- Ag2AlGaSe4 (space group I-4): PBEsol calculated Eg 0.54 eV
- BiPb (space group No. 12), -0.5% uniaxial strain along [100]: PBE calculated Eg 0.00 eV